* Si at the Σ9 (221)[1-10] symmetric tilt grain boundary in fcc Ir, interstitial, 4.51 solute atoms per nm²: r2SCAN + Landauer transport (remark: this method missed its lab check on pure metals' clean boundaries; may not be converged) change in specific resistance relative to the clean grain boundary 0.065 fΩ m², Sharvin-corrected specific resistance 0.700 fΩ m², electron reflection coefficient R (mean) 57.8 %, Landauer conductance per unit area 0.8257 ×10¹⁵ S/m²
* Σ3 (112) symmetric tilt grain boundary about the [1-10] axis in CsCl-type NiAl, with Cl substituting for Al, 4.98 solute atoms per nm²: PBEsol + Landauer transport (remark: the same calculation in r2SCAN missed its lab check on pure metals' clean boundaries; the solute changed the boundary's structure; may not be converged) change in specific resistance relative to the clean grain boundary 0.854 fΩ m², Sharvin-corrected specific resistance 1.13 fΩ m², electron reflection coefficient R (mean) 54.4 %, Landauer conductance per unit area 0.4792 ×10¹⁵ S/m²
* C at the Σ17 (410)[001] symmetric tilt grain boundary in fcc Cu, interstitial, 1.26 solute atoms per nm²: LAK + Landauer transport (remark: the same calculation in r2SCAN missed its lab check on pure metals' clean boundaries; may not be converged) change in specific resistance relative to the clean grain boundary 0.173 fΩ m², Sharvin-corrected specific resistance 0.306 fΩ m², electron reflection coefficient R (mean) 25.8 %, Landauer conductance per unit area 0.8412 ×10¹⁵ S/m²
* C at the Σ9 (221)[1-10] symmetric tilt grain boundary in bcc Mo, interstitial, 3.36 solute atoms per nm²: r2SCAN + Landauer transport (remark: this method missed its lab check on pure metals' clean boundaries; may not be converged) change in specific resistance relative to the clean grain boundary 0.094 fΩ m², Sharvin-corrected specific resistance 0.988 fΩ m², electron reflection coefficient R (mean) 54.2 %, Landauer conductance per unit area 0.5485 ×10¹⁵ S/m²
* B at the (11-24)[1-100] symmetric tilt grain boundary in hcp Ru, interstitial, 1.55 solute atoms per nm²: r2SCAN + Landauer transport (remark: this method missed its lab check on pure metals' clean boundaries; may not be converged) change in specific resistance relative to the clean grain boundary -0.045 fΩ m², Sharvin-corrected specific resistance 0.698 fΩ m², electron reflection coefficient R (mean) 55.1 %, Landauer conductance per unit area 0.7904 ×10¹⁵ S/m²
* Mn solute at the fcc Rh Σ5 (001) twist boundary, substituting for Rh, 1.38 solute atoms per nm²: LDA + Landauer transport (remark: the same calculation in r2SCAN missed its lab check on pure metals' clean boundaries; what a magnetic solute adds depends strongly on the functional; may not be converged) change in specific resistance relative to the clean grain boundary 0.033 fΩ m², Sharvin-corrected specific resistance 0.453 fΩ m², electron reflection coefficient R (mean) 51.8 %, Landauer conductance per unit area 1.142 ×10¹⁵ S/m²
* silicon occupying ruthenium sites at a Σ7 (321)/[-111] symmetrical tilt boundary in RuAl with the CsCl structure, 1.0 solute atoms per nm²: r2SCAN + Landauer transport (remark: this method missed its lab check on pure metals' clean boundaries; may not be converged) change in specific resistance relative to the clean grain boundary 0.080 fΩ m², Sharvin-corrected specific resistance 1.20 fΩ m², electron reflection coefficient R (mean) 62.2 %, Landauer conductance per unit area 0.5174 ×10¹⁵ S/m²
* Ru in place of Ti at the (011) twin boundary in C54-phase TiSi2, 3.53 solute atoms per nm², with a the shortest axis and c the longest: PBEsol + Landauer transport (remark: the same calculation in r2SCAN missed its lab check on pure metals' clean boundaries; the solute hardly binds there; the solute's site lies off the boundary plane; may not be converged) change in specific resistance relative to the clean grain boundary 1.96 fΩ m², Sharvin-corrected specific resistance 2.74 fΩ m², electron reflection coefficient R (mean) 62.6 %, Landauer conductance per unit area 0.2282 ×10¹⁵ S/m²
* Al substituting for Sc at the asymmetric 35.4° grain boundary (1 -4 1)/(-11 -4 5) (Σ27) in L12 Al3Sc, lowest arrangement found, 0.94 antisite atoms per nm²: PBEsol + Landauer transport (remark: the same calculation in r2SCAN missed its lab check on pure metals' clean boundaries; includes any change in the boundary's own structure) change in specific resistance relative to the clean grain boundary -0.122 fΩ m²
* interstitial O at the 104° (2 -3 5)/(-1 0 -1) asymmetric grain boundary in MnP-type NiSi, site ranked 49 of 156 from the most stable by a learned potential, 0.79 solute atoms per nm²: PBEsol + Landauer transport (remark: the same calculation in r2SCAN missed its lab check on pure metals' clean boundaries; may depend on the cell's size; may not be converged) change in specific resistance relative to the clean grain boundary 0.1 fΩ m², Sharvin-corrected specific resistance 1.95 fΩ m², electron reflection coefficient R (mean), (2 -3 5) side incidence 52.4 %, electron reflection coefficient R (mean), (-1 0 -1) side incidence 56.0 %, Landauer conductance per unit area 0.2779 ×10¹⁵ S/m²
* magnesium substituted on the Al sublattice at the symmetric (101)[010] tilt grain boundary in θ-CuAl2, 1.08 solute atoms per nm²: LAK + Landauer transport (remark: the same calculation in r2SCAN missed its lab check on pure metals' clean boundaries; a lower structure of the clean boundary exists; may not be converged) change in specific resistance relative to the clean grain boundary 0.030 fΩ m², Sharvin-corrected specific resistance 0.706 fΩ m², electron reflection coefficient R (mean) 40.3 %, Landauer conductance per unit area 0.5711 ×10¹⁵ S/m²